Simulation summary

r²SCAN run on KY(TeO3)2 (space group P21/c) finished: net spin moment = 0.00 μ_B/atom
r2SCAN+rVV10 run on Be2KH2F3 (space group P31m, #157) finished: net spin moment = 0.00 μ_B/atom
rev-vdW-DF2 run on SrBiI (space group P4/nmm) finished: net spin moment = 0.00 μ_B/atom
r2SCAN+rVV10 run on GaK2Sb2 (space group Pnma, #62) finished: net spin moment = 0.00 μ_B/atom
PBEsol run on Sr2Li3Cl7 (space group C2/m, #12) finished: net spin moment = 0.00 μ_B/atom
PBEsol run on LiAg6In (space group Fm-3m) finished: net spin moment = 0.00 μ_B/atom
r²SCAN run on Cs2GeF6 (space group Fm-3m, #225) finished: net spin moment = 0.00 μ_B/atom
HSE06 run on Mg2SrN2 (space group P-3m1, #164) finished: net spin moment = 0.00 μ_B/atom
r²SCAN run on Zn2SiO4 (space group I-42m) finished: net spin moment = 0.00 μ_B/atom
HSE06 run on MoCaBa2O6 (space group Fm-3m, #225) finished: net spin moment = 0.00 μ_B/atom
r2SCAN+rVV10 run on LiS4Cl (space group C2, #5) finished: net spin moment = 0.00 μ_B/atom
r²SCAN run on Ba2AgH4 (space group I4/mmm) finished: net spin moment = 0.00 μ_B/atom
r2SCAN+D4 run on AuSiP (space group Cc, #9) finished: net spin moment = 0.00 μ_B/atom
optB86b-vdW run on SnK2I2F2 (space group I4/mmm, #139) finished: net spin moment = 0.00 μ_B/atom
r²SCAN run on Li2LaCd (space group Fm-3m) finished: net spin moment = 0.00 μ_B/atom
r²SCAN run on SrTlPb (space group P63/mmc) finished: net spin moment = 0.00 μ_B/atom